Calculated properties

PBEsol predicts that ordered Sn0.0625Ge0.9375 (space group P3m1) has a volume of 24 Å³ per atom.

GFN1-xTB (tight binding) gives ordered Si0.5Ge0.5 (space group P-6m2) an elastic constant C44 of 29.76 GPa, a Poisson's ratio (Hill average) of 0.292, a Vickers hardness (empirical estimate) of 5.657 GPa, a longitudinal speed of sound in a polycrystal of 5.933 km/s, a transverse speed of sound in a polycrystal of 3.215 km/s and an elastic Debye temperature of 375.2 K.

r2SCAN gives MgSn2O4 (space group C2/m) (remark: doubtful: it includes the strain energy of another functional's geometry) an energy relative to the Imma structure of 38.20 meV/atom.

PBE predicts that aluminium antimonide (space group Cmcm) (-1.5% uniaxial strain along [010]) has a lowest optical phonon at the zone centre (negative if imaginary) of 66.61 cm⁻¹.